Computed values

Q: What does DD-r2SCAN + one-dimensional multiphonon theory with HSE06 coupling give for N(O) in ZnGaInO4 in P2/m, No. 10 (with its cations ordered, on the O site with 2 Ga + 2 Zn neighbours at a mean 1.99 Å, net spin 2 μB at charge +3 and 1 μB at charge +2) (remark: one charge is never the lowest (negative U); the spin is unsure; an unsure charge correction; from an extrapolated curve; other routes probably dominate; depends on where the coupling is taken; such values missed their lab check badly, and real capture can be far faster)?
A: The direct multiphonon capture cross-section at 300 K (electron capture at charge +3) is 2.6e-16 cm².

Task: estimate the HSE06-D3(BJ)//r2SCAN+rVV10 result for the reaction BuSH → SBu* + H* (by S-H scission, opening one of the surface's Si-O bonds; BuSH = butanethiol) on α-cristobalite SiO2(101) with 4.9 NH2 per nm² (1.63 nm² cell) (remark: r2SCAN+rVV10 missed its lab check on barriers; the slab has a lower form; the surface is metastable, as it has a lower form).
Answer: activation barrier (from the adsorbed state) 1.91 eV and transition-state energy (relative to the separated reactants) 1.19 eV